DFT-r2SCAN predicts that an O atom (bonded to 2 In and 1 Zn; 3.35 Å from the defect) at interstitial H (charge -1; as H on metal; nearest metals In at 1.9 Å, In at 2.0 Å, In at 3.6 Å, In at 3.7 Å and In at 3.7 Å) in low-density non-crystalline InGaZnO4 (mass density 5.53 g/cm³) (remark: not checked against measurements; a learned potential made the glass; usually not the lowest form at this charge; without the cell's charged background, about 0.2 eV higher per unit of positive charge; with the core hole its sign may differ) has a ΔEB(O 1s, initial state) with respect to the pristine-film O average of -0.20 eV and an initial-state chemical shift of the O 1s XPS binding energy from the same atom's defect-free value of -0.03 eV.